| Formula | Symmetry | Theory | Result |
|---|---|---|---|
| RbUTaO₆ | No. 74 | r²SCAN+SOC | spin-splitting energy ΔE (VB) 0.00 meV; spin-splitting parameter α of the valence band 0.00 eV Å; conduction-band spin splitting 0.00 meV; linear spin-splitting coefficient of the conduction band 0.00 eV Å |
| V₆PdGa | No. 200 | r²SCAN | magnetization M 0.00 μB per atom |